Calculated properties

crystal & theory & remark & segregation energy from its most stable site in bulk Rh (negative if bound) [eV] \\
\hline
Pb diffusion along the Σ11 [1$\bar{1}$0] symmetric tilt boundary with a (113) boundary plane in fcc Rh & RPBE & the same calculation in r2SCAN missed its lab check & -0.46 \\